First-principles data

monoclinic CuAgO₂(010) surface (space group P2₁/c, No. 14), 8.2 Å thin film / DFT-LDA (remark: doubtful: it includes the strain energy of another functional's geometry) / surface energy γ 1.33 J/m^2
TiNbCSn (space group P-6m2), Ga substituting for Sn (next to 6 Nb and 6 Sn), 1 in 8 / DFT (PBEsol) / ΔE_sub -0.51 eV
SiSSe (space group Cmmm), Sb substituting for Si, 1 in 8 / r2SCAN+D3(BJ) / cell length a 8.495 Å / length of lattice vector b 10.10 Å / unit-cell parameter c 3.591 Å / ⟨d⟩ from the doped site to its 4 NNs 2.555 Å / ΔV/V (per-atom volumes) 3.747 %
reidite (ZrSiO4) (space group I41/a), Sn substituting for Si, 1 in 4 / B1WC / calculated largest eigenvalue gap in the neighborhood of the Fermi level 5.507 eV / calculated energy gap between occupied and unoccupied states 5.507 eV [observed: undoped ZrSiO4 (amorphous): band gap 6.0 eV]
orthorhombic Pt₅Ta(010) surface (space group Cmmm, No. 65), 11.8 Å thin film / r2SCAN meta-GGA / vacuum work function 4.89 eV
monoclinic ZnRh₂La₂(001) surface (space group C2/c, No. 15), 3.8 Å thin film / HISS / calculated energy gap 0.00 eV
tetragonal AlAu (space group P4/nmm, No. 129), V_Au×, periodic cell with 32 atoms / r2SCAN meta-GGA / average displacement of first-nearest-neighbor atoms away from the defect site -0.124 Å / maximum host-atom displacement 0.171 Å
orthorhombic VAg₂BaSe₄ (space group I222, No. 23) / mBEEF / electronic density of states near the Fermi level (within about 0.4 eV) 0.290 states/eV per atom / spin polarisation near the Fermi level 74.95 % / maximum local spin moment 1.520 μ_B